Calculated properties

formula  space group  system  method  remark  principal ²⁷Al hyperfine value (smallest in size) [MHz]  principal ²⁷Al hyperfine value (middle in size) [MHz]  principal ²⁷Al hyperfine value (largest in size) [MHz]
wurtzite AlN  P63mc  Ge on Al's site next to Li on Al's site, charge +1, spin 1, about C1 symmetry, nucleus: Al with 4 N at 1.86 to 1.89 Å, 1.89 Å from the atom with the most spin  HSE06 hybrid DFT  the ground state is unsure; the isotropic part lacks core polarization  -12.7  -14.1  -14.5